Relaxed structures from a DFT study of these cases:
- an N dangling bond (backed by two Si) with added F near the interface of Si3N4 on the polar faces of Al0.25Ga0.75N
- an N dangling bond (backed by two Si) near the interface of Si3N4 on the polar faces of Al0.25Ga0.75N

They can include metastable forms and reference structures, such as a clean host or a free molecule. Learned potentials proposed many of the starting structures, and made any amorphous part.

A periodic cell (Al20FGa55H20N146Si50, charge -1, net moment 1 μB), relaxed in HSE06:
292
Lattice="11.4786 0 0 -0.4415 11.4701 0 -0.3003 -0.2072 23.7841" pbc="T T T"
H 7.292 10.327 0.024
N 10.192 1.197 0.5
N 0.035 6.625 0.535
N 9.172 4.407 0.695
N 6.988 1.981 0.821
N 3.83 2.709 0.844
N 0.75 3.522 0.845
N 6.074 5.025 0.79
N 2.118 8.897 0.844
N 10.556 9.677 0.83
N 4.302 11.073 0.773
N 8.297 7.367 0.92
N 5.237 8.039 0.918
N 1.632 0.412 0.972
N 3.094 5.804 0.977
N 7.466 10.418 1.013
Ga 8.744 2.495 1.245
Ga 10.136 7.85 1.325
Al 9.246 10.967 1.323
Ga 6.533 0.272 1.422
Ga 3.361 0.889 1.435
Al 0.401 1.678 1.36
Ga 5.68 3.188 1.405
Ga 10.95 4.871 1.394
Ga 7.827 5.567 1.443
Ga 1.778 7.047 1.369
Al 0.832 10.184 1.421
Ga 2.574 4.089 1.458
Al 4.757 6.267 1.462
Ga 6.982 8.629 1.539
Ga 3.895 9.328 1.492
N 9.224 10.932 3.24
N 0.355 1.754 3.278
N 8.79 2.513 3.259
N 10.962 4.844 3.311
N 10.098 7.837 3.29
N 0.857 10.069 3.33
N 6.523 0.2 3.373
N 3.492 0.95 3.385
N 5.657 3.318 3.366
N 2.573 4.051 3.407
N 7.822 5.544 3.37
N 4.822 6.328 3.381
N 1.728 7.111 3.37
N 6.944 8.61 3.45
N 3.893 9.318 3.419
Ga 1.684 0.442 3.91
Ga 10.095 1.239 3.94
Ga 6.996 2.009 3.924
Ga 9.2 4.284 3.948
Al 3.037 5.826 3.914
Ga 10.543 9.641 3.927
Ga 3.899 2.75 3.988
Ga 0.8 3.519 3.963
Al 6.085 5.053 3.974
Ga -0.037 6.605 3.989
Ga 8.327 7.339 3.973
Al 5.212 8.077 4.013
Al 2.136 8.85 3.995
Ga 7.45 10.431 3.967
Ga 4.342 11.139 4.033
N 2.997 5.839 5.843
N 1.693 0.455 5.886
N 10.096 1.222 5.892
N 6.986 1.954 5.898
N 3.892 2.745 5.929
N 0.774 3.54 5.917
N 9.251 4.297 5.899
N 6.104 5.04 5.858
N -0.032 6.556 5.938
N 8.333 7.358 5.909
N 5.19 8.127 5.891
N 2.163 8.849 5.896
N 10.534 9.647 5.878
N 7.421 10.451 5.918
N 4.367 11.125 5.983
Al 6.546 0.209 6.527
Ga 0.385 1.733 6.55
Ga 8.76 2.494 6.506
Ga 5.667 3.254 6.527
Ga 2.569 4.048 6.518
Al 10.983 4.798 6.517
Ga 7.871 5.556 6.492
Ga 4.771 6.317 6.511
Al 1.722 7.09 6.486
Ga 10.112 7.87 6.528
Ga 6.973 8.641 6.501
Al 3.893 9.361 6.522
Ga 0.83 10.142 6.544
Ga 9.209 10.911 6.539
Ga 3.451 0.959 6.56
N 6.536 0.211 8.428
N 8.757 2.497 8.445
N 10.997 4.787 8.409
N 7.825 5.552 8.425
N 1.73 7.092 8.374
N 6.943 8.624 8.443
N 3.922 9.325 8.41
N 3.424 0.996 8.52
N 0.419 1.695 8.516
N 5.631 3.28 8.482
N 2.615 4.004 8.476
N 4.826 6.312 8.469
N 10.106 7.908 8.465
N 0.845 10.184 8.513
N 9.211 10.907 8.488
Ga 9.202 4.309 9.012
Al 6.104 5.029 9.045
Ga -0.036 6.602 9.016
Ga 8.314 7.359 9.008
Al 5.222 8.085 9.027
Ga 10.09 1.229 9.098
Ga 6.979 1.994 9.082
Al 3.899 2.753 9.1
Ga 0.848 3.509 9.122
Ga 3.022 5.811 9.09
Ga 2.154 8.853 9.109
Ga 7.425 10.405 9.084
Ga 4.312 11.129 9.064
Al 1.717 0.447 9.16
Ga 10.559 9.689 9.192
N 9.202 4.316 10.927
N 6.125 4.995 10.935
N -0.012 6.645 10.933
N 8.344 7.385 10.91
N 5.212 8.079 10.913
N 10.07 1.289 11.034
N 7.036 1.976 11.045
N 3.906 2.759 10.996
N 2.967 5.838 11.034
N 7.428 10.409 11.042
N 4.267 11.042 11.001
N 1.685 0.442 11.073
N 0.829 3.489 11.111
N 2.18 8.804 11.072
N 10.557 9.75 11.205
Al 8.788 2.578 11.544
Ga 10.982 4.862 11.504
Ga 6.465 0.166 11.596
Al 0.355 1.702 11.636
Ga 5.671 3.223 11.629
Ga 7.862 5.62 11.557
Ga 4.785 6.266 11.563
Ga 10.1 7.893 11.603
Ga 6.984 8.592 11.563
Al 3.928 9.26 11.602
Ga 3.469 0.96 11.703
Al 1.67 7.069 11.675
Ga 2.61 4.051 11.786
Ga 9.128 11.026 11.758
Ga 0.943 10.114 11.869
H 0.253 1.494 13.209
H 3.661 1.102 13.277
N 8.936 2.953 13.332
N 6.1 0.032 13.428
N 10.82 5.198 13.41
N 6.978 8.274 13.446
N 8.079 5.77 13.456
N 5.016 6.1 13.457
N 1.392 7.156 13.542
N 9.991 7.805 13.492
N 4.057 8.685 13.548
N 5.586 3.136 13.728
N 2.966 4.273 13.655
N 9.027 -0.003 13.775
N 1.576 9.829 13.811
H 6.558 3.394 13.931
H -0.017 4.526 13.87
Si 9.175 4.576 13.868
H 4.262 9.616 13.944
Si 8.393 7.401 14.001
Si 5.488 7.614 14.043
Si -0.214 6.829 14.116
Si 4.562 4.646 14.223
H 0.459 2.673 14.31
Si 2.381 8.344 14.314
H 9.33 10.99 14.336
Si 5.644 1.363 14.474
Si 8.866 1.741 14.527
Si 6.971 11.199 14.485
N 0.557 3.421 14.999
N 7.296 1.396 15.135
Si 2.176 3.917 15.124
Si 0.903 10.598 15.113
N 1.545 0.797 15.377
N 9.268 4.375 15.507
N 10.675 10.65 15.503
N 10.165 1.84 15.643
N 3.378 2.751 15.707
N 8.455 7.836 15.708
N 4.681 0.491 15.774
N 5.682 7.67 15.751
N 6.6 10.188 15.787
N -0.376 6.781 15.863
N 4.727 4.831 15.953
N 2.807 8.068 16.002
Si -0.09 0.81 16.105
Si 3.035 1.191 16.142
Si 10.596 3.471 16.053
H 8.895 5.026 16.175
N 1.982 5.287 16.228
Si 7.037 8.593 16.291
Si 9.796 7.539 16.745
Si 4.369 7.946 16.75
N 1.255 10.017 16.757
Si 5.282 10.879 16.787
Si 4.542 3.344 16.851
H 6.479 2.128 16.992
Si 0.513 5.731 17.004
Si 3.457 5.399 17.055
Si -0.41 10.193 17.128
Si 2.497 9.171 17.446
N 4.233 9.595 17.374
N -0.323 4.224 17.459
N 5.696 2.375 17.602
F 9.03 3.062 17.556
N -0.209 0.314 17.832
N 2.589 1.361 17.786
H 6.791 6.031 17.758
N 10.268 8.899 17.767
N 9.371 6.398 17.941
N 4.063 6.711 17.949
N 6.843 0.124 18.043
N 7.07 8.781 18.006
N 3.493 4.009 18.06
H 2.029 0.623 18.183
N 0.586 6.756 18.432
Si 7.915 5.994 18.714
Si 7.373 10.37 18.739
Si 2.674 2.733 18.803
Si 9.954 3.815 18.81
Si 5.921 1.299 19.028
Si 10.555 6.455 19.217
N 2.114 8.843 19.182
Si 10.385 0.637 19.323
N 9.84 2.209 19.449
N 8.367 4.514 19.391
N 8.987 10.635 19.379
Si 10.111 9.258 19.474
Si 6.484 8.147 19.567
Si 4.254 6.29 19.681
N 4.99 -0.062 19.826
Si 1.583 7.26 19.778
N 1.336 3.01 19.865
N 10.91 4.934 19.898
N 3.835 2.289 19.967
N 5.402 4.925 20.069
N 2.55 5.868 20.116
N 7.473 6.909 20.13
N 4.878 7.948 20.117
N 9.901 7.74 20.162
N 6.638 9.767 20.178
N 6.389 2.496 20.264
N 2.145 0.313 20.364
Si 7.097 4.061 20.362
Si 1.073 4.635 20.442
N -0.019 9.871 20.413
Si 1.724 10.056 20.418
Si 4.881 3.379 20.625
Si 3.777 0.736 20.655
Si 4.784 9.746 20.657
Si 1.138 1.587 20.933
H -0.39 10.649 20.973
N 11.027 0.863 21.099
Si 8.691 7.381 21.32
N 0.693 7.363 21.413
H 0.14 8.215 21.355
N 3.14 9.884 21.527
Si 7.27 10.091 21.774
N 8.374 0.27 22.041
N 7.318 4.321 22.1
N 0.758 4.819 22.174
N 9.533 6.028 22.227
N 8.223 8.754 22.19
H 7.558 0.845 22.264
N 4.064 0.939 22.339
N 4.488 3.643 22.286
N 5.534 10.144 22.266
Si 9.814 1.244 22.396
N 1.668 2.288 22.425
N 10.101 3.023 22.417
H 5.431 6.142 22.432
Si -0.178 6.229 22.48
Si 8.948 4.403 22.698
Si 5.737 4.75 22.817
Si 4.051 10.825 22.802
Si 3.413 2.408 22.905
Si 0.361 3.345 22.9
H 1.885 8.677 23.607
H 10.196 9.453 23.592
H 7.948 7.319 23.694
H 4.965 7.879 23.683

A periodic cell (Al20FGa55H20N146Si50, charge -2), relaxed in HSE06:
292
Lattice="11.4786 0 0 -0.4415 11.4701 0 -0.3003 -0.2072 23.7841" pbc="T T T"
H 7.309 10.335 0.03
N 10.19 1.202 0.535
N 0.038 6.627 0.541
N 9.178 4.407 0.7
N 6.995 1.983 0.836
N 3.843 2.712 0.849
N 6.08 5.026 0.786
N 2.12 8.899 0.844
N 10.559 9.682 0.834
N 4.307 11.075 0.772
N 0.759 3.522 0.86
N 8.3 7.369 0.921
N 5.24 8.04 0.917
N 1.637 0.415 0.998
N 3.099 5.805 0.994
N 7.47 10.42 1.022
Ga 8.759 2.49 1.242
Ga 10.139 7.851 1.318
Al 9.249 10.975 1.329
Ga 6.536 0.272 1.418
Ga 3.37 0.893 1.431
Al 0.4 1.68 1.367
Ga 5.687 3.192 1.403
Ga 10.955 4.872 1.392
Ga 7.833 5.567 1.437
Ga 1.778 7.048 1.364
Al 0.834 10.185 1.422
Ga 2.578 4.085 1.456
Al 4.765 6.267 1.457
Ga 6.986 8.63 1.535
Ga 3.898 9.331 1.487
N 9.226 10.931 3.249
N 0.357 1.755 3.288
N 8.791 2.513 3.267
N 10.964 4.844 3.314
N 10.099 7.837 3.29
N 0.858 10.066 3.333
N 6.525 0.199 3.375
N 3.497 0.95 3.387
N 5.66 3.32 3.368
N 2.576 4.049 3.41
N 7.824 5.545 3.368
N 4.828 6.329 3.38
N 1.73 7.111 3.372
N 6.946 8.61 3.449
N 3.895 9.317 3.417
Ga 1.687 0.442 3.902
Ga 10.096 1.239 3.941
Ga 6.998 2.009 3.918
Ga 9.202 4.284 3.945
Al 3.04 5.826 3.904
Ga 10.544 9.64 3.927
Ga 3.903 2.75 3.986
Ga 0.803 3.52 3.961
Al 6.089 5.053 3.971
Ga -0.035 6.606 3.985
Ga 8.329 7.338 3.968
Al 5.214 8.077 4.008
Al 2.138 8.848 3.993
Ga 7.451 10.43 3.965
Ga 4.344 11.138 4.031
N 2.998 5.838 5.839
N 1.694 0.453 5.884
N 10.095 1.22 5.895
N 6.985 1.951 5.896
N 3.893 2.743 5.928
N 0.775 3.539 5.917
N 9.251 4.297 5.899
N 6.105 5.039 5.857
N -0.032 6.555 5.936
N 8.333 7.357 5.907
N 5.19 8.126 5.888
N 2.164 8.847 5.895
N 10.535 9.646 5.878
N 7.421 10.449 5.918
N 4.367 11.122 5.983
Al 6.546 0.207 6.525
Ga 0.386 1.73 6.546
Ga 8.759 2.492 6.503
Ga 5.666 3.252 6.524
Ga 2.57 4.048 6.514
Al 10.984 4.797 6.513
Ga 7.871 5.554 6.488
Ga 4.77 6.316 6.507
Al 1.723 7.088 6.482
Ga 10.112 7.869 6.525
Ga 6.973 8.64 6.498
Al 3.893 9.359 6.52
Ga 0.83 10.14 6.542
Ga 9.209 10.908 6.539
Ga 3.451 0.957 6.558
N 6.534 0.207 8.426
N 8.754 2.494 8.442
N 10.996 4.785 8.404
N 7.822 5.549 8.421
N 1.73 7.089 8.37
N 6.939 8.621 8.438
N 3.921 9.322 8.407
N 3.421 0.993 8.518
N 0.416 1.691 8.512
N 5.627 3.277 8.478
N 2.613 4.002 8.471
N 4.822 6.31 8.464
N 10.105 7.906 8.461
N 0.843 10.18 8.511
N 9.208 10.903 8.488
Ga 9.201 4.306 9.006
Al 6.099 5.026 9.04
Ga -0.037 6.599 9.013
Ga 8.313 7.358 9.002
Al 5.219 8.081 9.027
Ga 10.087 1.225 9.097
Ga 6.974 1.991 9.079
Al 3.895 2.751 9.1
Ga 0.847 3.505 9.118
Ga 3.02 5.807 9.091
Ga 2.153 8.85 9.109
Ga 7.422 10.402 9.085
Ga 4.309 11.126 9.064
Al 1.714 0.443 9.16
Ga 10.557 9.685 9.195
N 9.202 4.312 10.918
N 6.115 4.99 10.926
N -0.013 6.641 10.926
N 8.342 7.385 10.899
N 5.207 8.073 10.91
N 10.063 1.285 11.03
N 7.027 1.972 11.039
N 3.899 2.756 10.994
N 2.961 5.832 11.033
N 7.422 10.403 11.04
N 4.262 11.037 10.998
N 1.678 0.437 11.069
N 0.827 3.481 11.1
N 2.178 8.8 11.069
N 10.553 9.744 11.206
Al 8.778 2.576 11.537
Ga 10.988 4.857 11.499
Ga 7.854 5.618 11.539
Ga 6.459 0.163 11.597
Al 0.349 1.697 11.637
Ga 5.663 3.219 11.631
Ga 4.778 6.26 11.568
Ga 10.097 7.884 11.607
Ga 6.98 8.585 11.566
Al 3.925 9.255 11.606
Ga 3.462 0.955 11.702
Al 1.667 7.066 11.677
Ga 2.6 4.046 11.796
Ga 9.124 11.02 11.762
Ga 0.941 10.108 11.877
H 0.241 1.498 13.207
H 3.644 1.093 13.273
N 8.911 2.954 13.322
N 6.093 0.026 13.427
N 10.836 5.187 13.397
N 8.068 5.76 13.421
N 6.972 8.257 13.442
N 4.998 6.091 13.462
N 1.39 7.16 13.536
N 9.987 7.786 13.49
N 4.054 8.682 13.545
N 5.568 3.131 13.722
N 2.936 4.264 13.665
N 9.024 -0.011 13.767
Si 9.189 4.584 13.831
N 1.574 9.834 13.804
H 6.54 3.393 13.921
H -0.025 4.509 13.896
H 4.263 9.611 13.943
Si 8.389 7.382 14.004
Si 5.482 7.605 14.047
Si -0.211 6.82 14.127
Si 4.534 4.636 14.232
Si 2.376 8.346 14.316
H 9.331 10.99 14.337
H 0.394 2.699 14.363
Si 5.637 1.359 14.476
Si 8.869 1.732 14.509
Si 6.967 11.198 14.484
N 0.501 3.447 15.047
N 7.293 1.4 15.121
Si 2.133 3.913 15.143
Si 0.894 10.61 15.104
N 1.538 0.809 15.367
N 9.329 4.551 15.466
N 10.668 10.664 15.481
N 10.137 1.853 15.641
N 3.364 2.756 15.709
N 8.453 7.828 15.705
N 4.675 0.496 15.774
N 5.682 7.671 15.751
N 6.599 10.187 15.782
N -0.346 6.807 15.868
H 8.528 4.708 16.049
N 4.729 4.825 15.956
N 2.811 8.07 15.997
Si -0.107 0.829 16.106
Si 3.019 1.196 16.147
Si 10.487 3.504 16.146
N 1.987 5.298 16.229
Si 7.042 8.592 16.293
Si 9.802 7.528 16.745
N 1.249 10.014 16.737
Si 4.368 7.948 16.753
Si 5.282 10.88 16.791
Si 4.53 3.341 16.856
H 6.475 2.128 16.995
Si 0.516 5.733 17.017
Si 3.457 5.398 17.06
Si -0.42 10.201 17.114
F 9.035 3.242 17.371
Si 2.49 9.177 17.441
N 4.231 9.598 17.366
N -0.292 4.239 17.501
N 5.692 2.376 17.602
N -0.202 0.312 17.813
N 2.57 1.364 17.79
H 6.816 6.027 17.754
N 10.263 8.906 17.755
N 4.072 6.71 17.948
N 6.836 0.124 18.041
N 9.39 6.413 17.957
N 7.073 8.79 18.004
N 3.487 4.009 18.066
H 1.955 0.653 18.157
N 0.602 6.775 18.436
Si 7.94 5.986 18.712
Si 7.389 10.383 18.742
Si 2.668 2.73 18.819
Si 9.982 3.775 18.856
Si 5.915 1.3 19.033
Si 10.572 6.467 19.226
N 2.136 8.85 19.178
Si 10.35 0.718 19.292
N 9.892 2.235 19.42
N 8.38 4.503 19.384
N 8.999 10.655 19.374
Si 10.123 9.279 19.467
Si 6.502 8.149 19.565
Si 4.265 6.292 19.684
N 4.997 -0.072 19.833
Si 1.597 7.267 19.781
N 3.873 2.276 19.94
N 1.365 3.01 19.913
N 10.929 4.963 19.931
N 5.415 4.925 20.07
N 2.568 5.88 20.128
N 7.488 6.907 20.126
N 4.894 7.948 20.116
N 9.914 7.758 20.17
N 6.652 9.77 20.181
N 6.402 2.49 20.269
N 2.157 0.319 20.371
Si 7.122 4.044 20.36
N -0.002 9.871 20.4
Si 1.728 10.062 20.412
Si 1.08 4.635 20.461
Si 4.896 3.378 20.618
Si 3.784 0.736 20.653
Si 4.794 9.742 20.658
Si 1.12 1.561 20.971
H -0.374 10.672 20.953
N 11.079 0.772 21.228
Si 8.703 7.386 21.316
N 0.708 7.373 21.426
H 0.153 8.225 21.36
N 3.148 9.88 21.531
Si 7.282 10.091 21.777
N 8.387 0.258 22.072
N 7.334 4.312 22.102
N 0.778 4.823 22.2
N 9.539 6.03 22.235
N 8.219 8.744 22.204
H 7.573 0.84 22.28
N 4.077 0.942 22.34
N 4.5 3.642 22.283
N 5.542 10.139 22.272
Si 9.85 1.226 22.391
N 1.689 2.291 22.449
N 10.12 3.02 22.442
H 5.449 6.143 22.431
Si -0.171 6.229 22.471
Si 8.967 4.396 22.695
Si 5.752 4.747 22.806
Si 4.057 10.823 22.795
Si 3.422 2.41 22.905
Si 0.373 3.343 22.909
H 1.884 8.679 23.607
H 10.199 9.465 23.596
H 7.953 7.328 23.693
H 4.971 7.883 23.682

A periodic cell (Al20FGa55H20N146Si50, charge +2), relaxed in HSE06:
292
Lattice="11.4786 0 0 -0.4415 11.4701 0 -0.3003 -0.2072 23.7841" pbc="T T T"
H 7.283 10.308 0.03
N 10.196 1.194 0.479
N 0.031 6.63 0.536
N 9.165 4.394 0.662
N 6.094 5.008 0.74
N 6.992 1.966 0.794
N 3.842 2.712 0.819
N 0.75 3.515 0.846
N 2.122 8.894 0.849
N 10.563 9.679 0.832
N 4.303 11.069 0.779
N 8.304 7.366 0.922
N 5.244 8.034 0.912
N 1.637 0.413 0.958
N 3.099 5.799 0.954
N 7.468 10.413 1.014
Ga 8.738 2.493 1.25
Ga 10.136 7.857 1.339
Al 9.249 10.961 1.324
Ga 6.537 0.266 1.434
Ga 3.363 0.893 1.437
Al 0.406 1.672 1.365
Ga 5.692 3.181 1.396
Ga 10.943 4.866 1.391
Ga 7.832 5.566 1.432
Al 4.766 6.258 1.44
Ga 1.788 7.044 1.372
Al 0.84 10.186 1.427
Ga 2.584 4.088 1.455
Ga 6.985 8.621 1.549
Ga 3.899 9.318 1.501
N 9.226 10.934 3.239
N 0.358 1.751 3.279
N 8.791 2.512 3.254
N 10.961 4.843 3.304
N 10.102 7.839 3.296
N 0.862 10.075 3.335
N 6.526 0.202 3.38
N 3.495 0.953 3.386
N 5.662 3.317 3.355
N 2.578 4.049 3.404
N 7.826 5.542 3.358
N 4.829 6.324 3.366
N 1.734 7.108 3.369
N 3.898 9.318 3.426
N 6.948 8.609 3.456
Ga 1.689 0.444 3.915
Ga 10.096 1.238 3.939
Ga 6.998 2.01 3.926
Ga 9.202 4.285 3.945
Al 3.044 5.826 3.91
Ga 10.546 9.644 3.927
Ga 3.905 2.752 3.988
Ga 0.803 3.52 3.956
Al 6.089 5.053 3.967
Ga -0.033 6.605 3.985
Ga 8.33 7.337 3.971
Al 5.216 8.073 4.011
Al 2.139 8.849 3.994
Ga 7.454 10.429 3.968
Ga 4.343 11.139 4.035
N 3.001 5.841 5.845
N 1.699 0.461 5.901
N 10.096 1.226 5.895
N 6.989 1.958 5.903
N 3.897 2.747 5.94
N 0.777 3.545 5.916
N 9.253 4.3 5.899
N 6.108 5.042 5.856
N -0.03 6.558 5.939
N 8.335 7.359 5.91
N 5.193 8.127 5.894
N 2.166 8.85 5.899
N 10.535 9.65 5.881
N 7.423 10.454 5.923
N 4.368 11.13 5.997
Al 6.553 0.213 6.52
Ga 0.383 1.742 6.538
Ga 8.763 2.501 6.501
Ga 5.673 3.261 6.521
Ga 2.569 4.054 6.508
Al 10.984 4.803 6.511
Ga 7.875 5.559 6.485
Ga 4.775 6.319 6.504
Al 1.723 7.091 6.479
Ga 10.113 7.87 6.519
Ga 6.977 8.642 6.495
Al 3.895 9.36 6.514
Ga 0.831 10.14 6.53
Ga 9.211 10.914 6.533
Ga 3.456 0.964 6.56
N 6.543 0.218 8.436
N 10.996 4.792 8.413
N 7.829 5.56 8.426
N 1.729 7.097 8.376
N 6.947 8.629 8.447
N 3.925 9.329 8.418
N 0.414 1.707 8.519
N 8.757 2.506 8.452
N 5.637 3.29 8.492
N 2.614 4.012 8.483
N 4.827 6.318 8.471
N 10.107 7.909 8.467
N 0.844 10.186 8.512
N 9.213 10.914 8.495
N 3.429 1 8.569
Ga 9.201 4.319 9.005
Al 6.112 5.044 9.035
Ga -0.037 6.606 9.009
Ga 8.316 7.363 9.002
Al 5.229 8.087 9.019
Ga 4.338 11.117 9.031
Al 1.688 0.448 9.121
Ga 10.086 1.239 9.085
Ga 6.984 2.003 9.075
Al 3.909 2.783 9.075
Ga 0.844 3.522 9.114
Ga 3.024 5.822 9.076
Ga 2.152 8.855 9.094
Ga 7.43 10.406 9.072
Ga 10.559 9.685 9.168
N 9.197 4.325 10.932
N 6.13 5.016 10.935
N -0.015 6.65 10.938
N 8.346 7.393 10.918
N 5.216 8.093 10.914
N 10.072 1.298 11.037
N 3.92 2.772 11.027
N 2.97 5.847 11.032
N 4.288 11.045 11.034
N 1.675 0.45 11.085
N 7.039 1.985 11.057
N 0.826 3.503 11.125
N 2.177 8.812 11.073
N 7.427 10.419 11.051
N 10.564 9.756 11.202
Ga 3.471 0.96 11.385
Al 8.793 2.591 11.532
Ga 10.967 4.876 11.502
Ga 4.785 6.282 11.548
Ga 6.492 0.184 11.609
Al 0.343 1.726 11.638
Ga 5.706 3.26 11.622
Ga 7.868 5.633 11.561
Ga 10.1 7.9 11.594
Ga 6.988 8.599 11.558
Al 3.921 9.246 11.596
Al 1.667 7.074 11.663
Ga 9.141 11.024 11.703
Ga 2.594 4.082 11.781
Ga 0.935 10.102 11.861
H 0.231 1.508 13.217
N 8.947 2.959 13.34
N 10.789 5.211 13.43
N 6.161 0.127 13.477
N 8.069 5.778 13.483
N 5.011 6.135 13.452
N 1.387 7.157 13.541
N 9.989 7.822 13.493
N 6.983 8.303 13.456
N 4.054 8.699 13.553
H 4.063 1.305 13.748
N 5.646 3.234 13.733
N 2.975 4.297 13.652
N 9.005 0.03 13.815
N 1.583 9.841 13.82
H -0.029 4.542 13.851
Si 9.155 4.582 13.904
H 4.248 9.629 13.945
H 6.602 3.52 13.957
Si 8.394 7.417 13.999
Si 5.495 7.636 14.035
Si -0.222 6.841 14.106
Si 4.572 4.686 14.205
Si 5.469 1.464 14.346
H 0.447 2.67 14.29
Si 2.376 8.34 14.31
H 9.311 11.002 14.351
Si 8.936 1.74 14.495
Si 6.963 11.213 14.537
N 0.546 3.426 14.977
Si 2.154 3.948 15.095
Si 0.865 10.572 15.115
N 7.319 1.447 15.22
N 1.474 0.781 15.372
N 10.64 10.619 15.533
N 9.201 4.309 15.569
N 10.134 1.85 15.713
N 3.273 2.732 15.677
N 5.682 7.658 15.749
N 8.464 7.842 15.714
N 6.585 10.176 15.802
N -0.383 6.778 15.862
Si 10.623 3.478 16.01
N 4.706 4.785 15.953
N 2.79 8.045 16.004
Si -0.143 0.774 16.138
N 4.854 0.794 16.244
Si 2.844 1.247 16.244
H 7.338 1.599 16.227
H 9 5.08 16.189
N 1.958 5.246 16.276
Si 7.04 8.563 16.3
Si 9.807 7.564 16.747
Si 4.355 7.913 16.734
Si 4.437 3.283 16.783
N 1.259 10.021 16.756
Si 5.356 10.782 16.908
Si 0.492 5.752 17.014
Si 3.457 5.378 17.076
Si -0.398 10.175 17.157
N 5.212 1.826 17.289
N 4.222 9.569 17.343
N 11.06 4.199 17.47
Si 2.482 9.148 17.451
H 6.825 6.048 17.686
N 2.373 1.428 17.834
N 10.282 8.895 17.803
N -0.212 0.294 17.853
N 9.412 6.422 17.944
N 4.058 6.7 17.949
F 8.739 2.088 18.012
N 7.069 8.762 18.014
N 6.887 0.069 18.065
N 3.538 3.976 18.07
H 1.732 0.74 18.2
N 0.604 6.753 18.438
Si 7.939 5.998 18.65
Si 2.627 2.763 18.846
Si 7.402 10.324 18.784
Si 5.848 1.174 18.937
Si 10.075 3.93 18.932
N 9.674 2.206 19.106
N 8.377 4.441 19.197
Si 10.572 6.525 19.235
N 2.108 8.841 19.184
Si 10.377 0.638 19.334
N 8.989 10.642 19.402
Si 10.113 9.273 19.511
Si 6.491 8.11 19.587
Si 4.269 6.286 19.682
N 4.943 -0.101 19.788
Si 1.599 7.261 19.796
N 6.316 2.521 19.948
N 1.264 3.056 19.859
N 10.941 5.003 19.946
N 3.746 2.284 20.011
N 5.414 4.923 20.004
N 2.562 5.856 20.123
N 7.491 6.849 20.101
N 4.879 7.925 20.121
Si 7.098 4.036 20.238
N 9.883 7.761 20.184
N 6.636 9.733 20.191
N 2.119 0.308 20.374
N -0.024 9.874 20.443
Si 1.718 10.056 20.433
Si 4.856 3.38 20.544
Si 1.12 4.673 20.507
Si 3.754 0.715 20.661
Si 4.767 9.717 20.675
Si 1.129 1.601 20.931
N 10.987 0.932 21.011
H -0.385 10.666 20.985
Si 8.68 7.352 21.336
N 0.69 7.349 21.399
H 0.152 8.212 21.356
N 3.132 9.878 21.526
Si 7.256 10.073 21.792
N 8.367 0.261 22.039
N 7.348 4.231 21.981
N 4.533 3.613 22.221
N 0.766 4.828 22.206
N 9.528 6.005 22.211
N 8.189 8.719 22.187
N 4.078 0.924 22.326
N 5.52 10.135 22.259
H 7.578 0.783 22.439
Si 9.803 1.243 22.407
N 1.674 2.295 22.407
N 10.119 3.018 22.38
H 5.519 6.105 22.363
Si -0.183 6.232 22.511
Si 8.953 4.371 22.672
Si 5.781 4.71 22.77
Si 4.046 10.818 22.821
Si 3.435 2.403 22.884
Si 0.371 3.341 22.913
H 1.892 8.678 23.613
H 10.218 9.454 23.594
H 7.95 7.33 23.698
H 4.975 7.885 23.678
